DFT results

With B3LYP-D4/C-PCM with no outer waters, we obtain for the [Sb(C6H6O7)(OH)] species in an aqueous medium (distorted seesaw, singlet, ligand bound by 1 alcohol O and 2 carboxyl O, protonated at carboxyl O ×2; ligand, in any protonation state: citrate) a O-H bond length of the most positive H of 0.977 Å, a zero-point energy of 375.6 kJ/mol and a coordination number of Sb of 4.
Calculations on splitting of C2H4(ads) into 2 CH2(ads) fragments over Si-terminated tetragonal MoSi2 (112) with r2SCAN+rVV10//rev-vdW-DF2 (remark: the same calculation in rev-vdW-DF2 missed its lab check) yield an activation barrier from the adsorbed reactant of 1.66 eV and an energy of the transition state relative to the gas-phase reactant of 0.15 eV.
Calculations on SiH2(NHtBu)2 adsorbed on a free sheet of graphene (coverage 0.77 per nm², intact) with rev-vdW-DF2//r2SCAN+rVV10 (remark: not checked against measurements) yield an adsorption energy (negative if bound) of -0.65 eV.
With r2SCAN, we obtain for N on O's site in amorphous InGaZnO4 of low density (5.24 g/cm³) (at an O site originally bonded to Ga at 1.82 Å, In at 2.15 Å, In at 2.19 Å, Fermi level at the conduction band minimum, against ½N2 and ½O2) (remark: a learned potential made the glass; not checked against measurements, and a related check on crystals missed; one site in one model) a formation energy (charge +1) of 6.12 eV and a formation energy (charge -1) of 4.59 eV.
Calculations on wurtzite ZnO doped with 33.3% Ca on the cation sites (zero stress, single Zn32Ca16O48 SQS, homogeneous polarization switching via the nonpolar h-BN-like phase) with LDA (remark: the same calculation in r2SCAN+rVV10 missed its lab check; real films switch at far lower fields) yield an intrinsic coercive field from the path's steepest slope (forward) of 9.6 MV/cm and an intrinsic coercive field from the path's steepest slope (backward) of 9.6 MV/cm.
With PBE0-D3(BJ)/SMD//B3LYP-D4, we obtain for the aqueous cleavage of the B-N bond of B(OH)2-NHSiH3 (a cluster model of SiBN) by H3PO4 (3 further explicit waters, etchant at 1 mol/L, associative path) (remark: this method missed its lab check) a Gibbs energy of the reactant complex relative to the separated reactants (25 °C) of 17.2 kJ/mol, a Gibbs energy of the first transition state relative to the separated reactants (B-O forms, 25 °C) of 50.8 kJ/mol, a Gibbs energy of the intermediate relative to the separated reactants (adduct, 25 °C) of 5.0 kJ/mol, a Gibbs energy of the second transition state relative to the separated reactants (B-N breaks, 25 °C) of 29.7 kJ/mol and a Gibbs energy of the product complex relative to the separated reactants (25 °C) of -9.2 kJ/mol.
Calculations on the gas-phase ion-pair formation e⁻ + SbH2(SiH3) → SbH(SiH3)⁺ (rearranged) + H⁻ + e⁻ with ωB97M-V//ωB97X-D3(BJ) (remark: not checked against measurements) yield a thermochemical threshold energy at 0 K of 10.10 eV.
With rev-vdW-DF2, we obtain for CH3N(C)CH2CCH2 adsorbed on Ni(111) a net Bader charge on the adsorbate of -0.60 e, a work function change on adsorption (one adsorbate per 0.85 nm²) of -1.54 eV and a highest harmonic wavenumber of the adsorbate of 3044 cm-1.